Computed values

With r2SCAN meta-GGA, we obtain for Ag2CaGe2 (P4/nmm) a Ca 3d projected DOS at the Fermi level (states/eV per Ca atom) of 0.26, an Ag 4d projected DOS at the Fermi level (states/eV per Ag atom) of 0.092, a Ge 4s projected DOS at the Fermi level (states/eV per Ge atom) of 0.048 and a Ge 4p projected DOS at the Fermi level (states/eV per Ge atom) of 0.55.